| compound | symmetry | case | theory | remark | result |
|---|---|---|---|---|---|
| amorphous GaZnO_x (Ga/Zn = 5/1) | - | Ga atom (bonded to 4 O; 3.59 Å from the defect) at an O vacancy holding one H (charge -1; as H on metal; the missing O was bonded to 3 Ga and 1 Zn; nearest metals Ga at 1.6 Å, Ga at 1.7 Å, Ga at 2.3 Å, Zn at 2.6 Å and Ga at 3.4 Å) | LAK on r2SCAN geometries | such values missed their lab check; a learned potential made the glass; metals trap two of the electrons | quadrupole interaction constant C_Q of the ⁷¹Ga nucleus 30.9 MHz |
| reaction Pt(CH3)2(CO)2* → Pt(CH3)2(CO)* + CO* on Si-terminated PtSi(011) (axes b < a < c) precovered with 17.7 Pt per nm² | - | lateral cell area: 1.58 nm² | optB88-vdW//rev-vdW-DF2 | the same calculation in rev-vdW-DF2 missed its lab check on clean surfaces' barriers | apparent activation barrier, referenced to the gas-phase reactant -2.38 eV |
| tetragonal SrTiO3 | I4/mcm | Co on Ti's site, net spin 4 μB at charge -1 and 3 μB at charge -2 | DD-r2SCAN | a real capture probably passes through an excited state; depends on the cell's size; may include a distortion of the host itself; from an extrapolated curve; such barriers missed their lab check, and real ones can be far lower | classical hole trapping barrier from configuration-coordinate potential energy curves, defect charge -2 before capture 0.41 eV |
| corundum (Al<sub>2</sub>O<sub>3</sub>) | - | Os<sub>Al</sub> center, charge-state-specific ground-state geometry | DFT (r2SCAN) | not checked against measurements | (1+/0) thermodynamic transition level above the valence band edge 2.84 eV; dε(+1/0)/dP, referenced to the VBM 1 meV/GPa; pressure dependence of the (+1/0) level depth below E<sub>C</sub>, d(E<sub>C</sub> − E<sub>T</sub>)/dP 48 meV/GPa |
| PbGeSSe monolayer of the SnS structure type whose top side carries Ge and Se and whose bottom side carries Pb and S | - | relaxed from a polar initial structure | r2SCAN+rVV10 | not checked against measurements | lattice period along the armchair axis 4.321 angstrom; zigzag lattice constant 4.031 angstrom; distance between the top and bottom atomic planes 2.73 angstrom; off-centre shift of the cations in the armchair direction 0.336 angstrom; in-plane electric polarisation (P_2D) 290 pC/m; vacuum-to-vacuum electrostatic potential step (top minus bottom) -1.259 V |
| pristine anatase TiO<sub>2</sub>(101) | - | surface Ti atom (bonded to 5 O, and to O of the adsorbate; 0.9 Å below the adsorbate-free surface's top heavy atom; one of 2 alike) beside intact adsorbed W(CO)6, θ = 0.86 nm⁻² | PBEsol ΔSCF on r2SCAN+rVV10 geometries | its lab check passed, but had no case like this; less sure, as electrons probably drifted into a level that the hole pulls down; less sure for a transition metal in a compound | ΔE<sub>B</sub>(Ti 2p3/2) relative to the substrate line -0.10 eV |
| amorphous In-Zn oxide (In:Zn = 1:3) | - | Zn atom (neighbours O at 1.96, 1.97 and 2.10 Å; nearest metal In at 2.96 Å; 5.23 Å from the defect) at an O vacancy holding one H (charge 0; as H on metal; the missing O was bonded to 2 In and 2 Zn; nearest metals In at 2.0 Å, Zn at 2.1 Å, Zn at 2.3 Å, In at 2.6 Å and Zn at 2.7 Å) | DFT (r2SCAN) | not checked against measurements; a learned potential made the glass; it may ionize in a larger cell; the isotropic part lacks core polarization; this form is never the stable one in HSE06 | zinc-67 isotropic hyperfine constant 221 MHz; smallest-magnitude ⁶⁷Zn A-tensor principal component 213 MHz; principal ⁶⁷Zn hyperfine coupling constant of intermediate magnitude 216 MHz; ⁶⁷Zn hyperfine tensor eigenvalue of greatest magnitude 234 MHz |
| MgZnO2 | Pmc21 | B on Zn's site, an ordered alloy | hybrid DFT (HSE06) | this method missed its lab check | maximum stable charge state 1 e; lowest stable charge state 0.00 e |
| reaction Ru(acac)3* → Ru(acac)2* + acac* on Al-terminated RuAl(100) precovered with 2.5 CH3 per nm² | - | 1.61 nm² cell, acac: acetylacetonate | harmonic transition-state theory on rev-vdW-DF2 | this method missed its lab check on clean surfaces' barriers; any barrier to entering the layer is left out; DFT didn't follow the whole path; may be too fast, as any rise to the separated fragments isn't counted | log10(s<sub>r</sub>) at 300 °C, with s<sub>r</sub> the reactive sticking coefficient without blocking by the layer 0.0 |
| a-InGaZnO (In:Ga:Zn = 1:2:1) | - | O atom (neighbours Ga at 1.81 Å (which has 4 O), Zn at 1.95 Å (4 O), In at 2.19 Å (6 O)), defect-free, melt-quenched sample 7 | DFT (r2SCAN) | not checked against measurements; a learned potential made the glass | initial-state O 1s core-level binding energy shift relative to the O average in the defect-free film -0.34 eV |
| amorphous InGaO_x (In/Ga = 1/5) | - | O atom (bonded to 1 In and 2 Ga at 1.88 to 2.08 Å), defect-free, melt-quenched sample 8 | r2SCAN with semicore states | such values missed their lab check; a learned potential made the glass | nuclear quadrupole coupling constant C_Q of ¹⁷O 6.17 MHz |
| W | Im-3m, #229 | vacancy-mediated migration of Sb, substitutional on the W site, paired with V_W | PBEsol on r2SCAN geometries | not checked against measurements | 3D migration barrier 2.36 eV; E<sub>saddle</sub>,max (solute hops) − E<sub>min</sub> (solute–vacancy pair) 0.42 eV; solute–vacancy binding energy (positive = attractive) 0.93 eV |
| clean Si(001)-2×1 | - | band of the antisymmetric deformation of SiH3 bonded to Ge (2 modes per cell) at the reacting site after the step SiH4(g) → SiH3* + H* (at neighbouring atoms of two dimers in one row (bare Ge and bare Ge)), 2.4 nm² cell | r2SCAN+rVV10 | not checked against measurements; the product may have lower forms | infrared intensity I<sub>⊥</sub> (per cell, field perpendicular to the surface plane) 1.5 km/mol |
| AuAl<sub>2</sub> | Fm-3m, #225 | vacancy-mediated migration of Ni, substitutional on the Al site, paired with V_Al | optB86b-vdW on r2SCAN geometries | not checked against measurements | solute–vacancy binding energy (positive = attractive) 0.24 eV |
| V_O defect in the interface region of a-HfO<sub>2</sub> on a-SiO<sub>2</sub>, interface model 2 | - | 5.3 Å into the amorphous SiO2 from interface 1, total charge 0, reaction: Si-Si + HF → Si-F + H-Si | hybrid DFT (HSE06) | one path at one site in one model; not checked against measurements | E<sub>IS</sub> relative to neutral site + HF(g) -0.17 eV; transition-state energy relative to the isolated neutral site and gas-phase HF 1.11 eV; FS energy referenced to the separated reactants, neutral site and gas-phase HF -2.15 eV |
| amorphous HfO<sub>2</sub> surface with F at an areal density of 6.7 atoms/nm² | - | Si atom (bonded to N and 3 C; one of 2 alike) of intact adsorbed SiMe3(NHSiMe3), θ = 0.84 nm⁻² | r2SCAN+rVV10 | one small patch, and a learned potential made the glass; the surface is metastable, as it has a lower form | internuclear distance of the silicon-nitrogen bond 1.83 angstrom; min. Si-C bond distance 1.86 angstrom; maximum Si–C bond length 1.88 angstrom; height above the topmost non-hydrogen atom of the adsorbate-free surface 0.8 angstrom |
| amorphous In-Zn oxide (In:Zn = 5:1) | - | O atom (bonded to 3 In and 1 Zn; 2.96 Å from the defect) at an O vacancy holding one H (charge -1; as H on metal; the missing O was bonded to 3 In; nearest metals In at 1.7 Å, In at 1.9 Å, In at 2.3 Å, Zn at 3.0 Å and In at 3.8 Å) | DFT (r2SCAN) | not checked against measurements; a learned potential made the glass; it may ionize in a larger cell; metals trap two of the electrons, and in HSE06 such forms are almost never as stable as charge +1; without the cell's charged background, about 0.2 eV higher per unit of positive charge; with the core hole its sign may differ | initial-state O 1s core-level binding energy shift relative to the O average in the defect-free film -0.08 eV; initial-state O 1s core-level binding energy shift relative to the same atom in the defect-free structure -0.02 eV |
| protonolysis reaction ReF<sub>6</sub>(g) + HCOOH(g) → Re(HCOO)F<sub>5</sub>(g) + HF(g) | - | - | PBE0-D3(BJ)//ωB97X-D3(BJ) | the same calculation in ωB97M-V missed its lab check on activation energies; strong spin-orbit coupling is left out | ΔH‡(298 K) relative to separated reactants on the doublet surface 41.0 kJ mol⁻¹ |
| ZrSi<sub>2</sub> | Cmcm, #63 | Ni<sub>i</sub> center | DFT (r2SCAN) | - | QTAIM atomic charge q(Ni) -1.17 e; magnetic moment on the Ni atom 0 μB; defect relaxation volume 8.4 Å^3; nearest Ni–Si separation 2.22 angstrom |
| 3C-SiC | F-43m, #216 | Na<sub>C</sub> center, defect charge +2, 1 unpaired spin, with off-site relaxation of Na | hybrid DFT (HSE06) | its small supercell probably lowers the symmetry; from a small supercell, whose images affect the defect strongly; rough, as an atom is too loosely held to be harmonic | on-site force constant of Na along the softest direction 1.7 eV/Å²; intermediate principal on-site spring constant k<sub>mid</sub> of sodium 6.1 eV/Å²; on-site spring constant k<sub>max</sub> of sodium in the direction of greatest stiffness 16.2 eV/Å² |
| (0001) surface of β-Si<sub>3</sub>N<sub>4</sub> bearing 6.0 NH<sub>2</sub> and 6.0 NH per square nanometer | - | band of the antisymmetric deformation of CH3 bonded to N (8 modes per cell) at the reacting site before the step N-Hf(NH2)(NMe2)2* + NH3 → N-Hf(NH2)2(NMe2)* + HNMe2 (earlier: Hf(NMe2)4 binds at N-H and loses NMe2 as HNMe2, then NH3 replaces the grafted group's NMe2 with NH2, releasing HNMe2), A<sub>cell</sub> = 1.5 nm² | DFT-PBEsol | such values missed their lab check in r2SCAN+rVV10 | intensity-weighted ⟨ν̃_harm⟩ 1406 cm-1 |
| bilayer of WSSe (S-W-Se from the bottom) on WSSe (Se-W-S from the bottom) sliding from AbA BcB to AbA CaC stacking | - | under -2% biaxial strain, stacking listed bottom to top, anions in uppercase | r2SCAN+rVV10 | not checked against measurements | activation energy per unit area for layer sliding 1.606 meV/Å^2; max. interlayer shear stress 442 MPa; 2D elastic tensor component C<sub>11</sub> of one layer 168.5 N/m; 2D elastic tensor component C<sub>12</sub> of one layer 33.7 N/m |
| gaseous Mg(EtCp)(OH) | - | name: (ethylcyclopentadienyl)(hydroxo)magnesium | ωB97X-D3(BJ) | - | zero-point vibrational energy (ZPVE) 4.174 eV |
| Ti-site Sb in amorphous Ti<sub>38</sub>B<sub>25</sub>N<sub>37</sub> | - | average over sites | DFT (r2SCAN) | not checked against measurements; a learned potential made the glass | E<sub>sub</sub> (vs. bulk Sb and bulk Ti) 5.32 eV |
| reaction Si3H8* → SiH3SiH2* + SiH3* on Si-terminated MnP-type RhSi(011) (axes b < a < c) precovered with 4.4 PF3 per nm² | - | lateral cell area: 1.58 nm² | harmonic transition-state theory on RPBE//rev-vdW-DF2 | an adsorbed state may be short-lived; only an estimate, as no saddle converged | log10 of the reverse rate coefficient in s⁻¹ per surface site at 300 °C, for unit coverages of the reacting species 10.0 |
| amorphous In-Ga oxide (In:Ga = 2:1) | - | O atom (bonded to 2 In and 1 Ga at 1.83 to 2.18 Å), defect-free, quenched sample 6 | r2SCAN with semicore states | such values missed their lab check; a learned potential made the glass | nuclear quadrupole coupling constant C_Q of ¹⁷O 5.28 MHz |
| pristine Mo(110) | - | band of the symmetric Mo-C stretch of CH3 bonded to three Mo (one mode per cell) at the reacting site after the step OMe* → O* + CH3* (earlier: OMe is adsorbed alone), A<sub>cell</sub> = 1.1 nm² | DFT-PBEsol | not checked against measurements; the product may have lower forms | infrared intensity I<sub>⊥</sub> (per cell, field perpendicular to the surface plane) 0.2 km/mol |
| exchange reaction Zr(CH<sub>3</sub>)<sub>3</sub>Cl(g) + Al(CH<sub>3</sub>)<sub>3</sub>(g) → Zr(CH<sub>3</sub>)<sub>4</sub>(g) + Al(CH<sub>3</sub>)<sub>2</sub>Cl(g) | - | - | r2SCAN-D4//ωB97X-D3(BJ) | not checked against measurements | ΔH of reaction at 298 K 42.5 kJ mol⁻¹ |
| the reaction SiH3CH3* → CH3* + SiH3* on Si-terminated C54-TiSi2(111) precovered with 17.6 Ti per nm² | - | 1.36 nm² cell | r2SCAN+rVV10//rev-vdW-DF2 | the same calculation in rev-vdW-DF2 missed its lab check on clean surfaces' barriers; the program warned about an electronic state; an adsorbed state may be short-lived; the barrier may be far too high, as the path may not begin at the reactant's lowest pose; the path may rise further; only an estimate, as no saddle converged; further bonds break past the saddle | transition-state energy relative to the separately adsorbed products 2.24 eV |
| C | Fd-3m, #227 | C<sub>i</sub>–Ge<sub>C</sub>, +1 charge state, S = 1/2, symmetry close to C1 | DD-PBE0 on HSE06 geometries | - | sum of C atomic spin populations 0.99 electrons; sum of Ge atomic spin populations 0.01 electrons |
| shorted metal-ferroelectric-metal structure of Pca2_1 HfO<sub>2</sub>(001) with Ti-terminated TiN(111) as top and bottom electrodes | - | 8 cation planes thick, rock-salt TiN strained to fit the film, abrupt single-domain model, polarization counted from cubic fluorite, with 1 O added for each outermost cation at its top interface, polarized away from the top interface | TASK on r2SCAN+rVV10 geometries | not checked against measurements | E<sub>z</sub> in the film (+z along the out-of-plane polarization) -1.7 MV/cm |
| the reaction MoH2Cp2(g) + 7 NH3(g) → MoN(s) + 2 C2H2(g) + 6 HCN(g) + 23/2 H2(g) | - | - | r2SCAN+rVV10//rev-vdW-DF2 | this method missed its lab check, putting depositions too far uphill | ΔE<sub>rxn</sub> (electronic) 17.98 eV; ΔG at 200 °C with each gas at 1 bar 7.85 eV; ΔG at 300 °C with each gas at 1 bar 6.28 eV; ΔG at 400 °C with each gas at 1 bar 4.68 eV |